Computed values

At the revPBE level, the (0 1 0) face of LaAu intermetallic (space group Cmcm, no. 63) (17.0 Å thick) shows a calculated band-gap energy of 0.0 eV.